Simulation summary

DFT-r2SCAN run on Ni2SrAs2 (I4/mmm, no. 139) finished: bulk modulus = 66 GPa
r2SCAN+rVV10 run on PtBaTe (P213, no. 198) finished: bulk modulus = 59 GPa
DFT-r2SCAN run on CrVBC (Cmcm, no. 63) finished: bulk modulus = 307 GPa
DFT-r2SCAN run on Sc2RuZn5 (Pn-3m) finished: bulk modulus = 110 GPa
DFT-r2SCAN run on ZnNi2Fe (I4/mmm, no. 139) finished: bulk modulus = 182 GPa
r2SCAN+rVV10 run on Bi2Pb2Pt3La2 (P-4m2, no. 115) finished: bulk modulus = 86 GPa
r2SCAN+rVV10 run on MgMnO4H2 (P21/c, no. 14) finished: bulk modulus = 169 GPa
DFT-r2SCAN run on Th2SbTe (P4/mmm) finished: bulk modulus = 86 GPa
DFT-PBE run on C15 HfW2 (Fd-3m) finished: bulk modulus = 220 GPa
DFT-PBE run on V6Ta2Hf (I41/amd, no. 141) finished: bulk modulus = 177 GPa
DFT-r2SCAN run on Be5Ni3Zr4 (Pm, no. 6), treated as non-magnetic finished: bulk modulus = 134 GPa
DFT-r2SCAN run on CoO2H (R-3m, no. 166), treated as non-magnetic finished: bulk modulus = 236 GPa
r2SCAN+rVV10 run on SnTl2F6 (Fm-3m, no. 225) finished: bulk modulus = 25 GPa
DFT-r2SCAN run on Nb2HfGe2 (P4/mbm, no. 127) finished: bulk modulus = 174 GPa
r2SCAN+rVV10 run on Na3Bi (Fm-3m) finished: bulk modulus = 22 GPa
DFT-r2SCAN run on GdCo2IrB2 (Cmmm) finished: bulk modulus = 220 GPa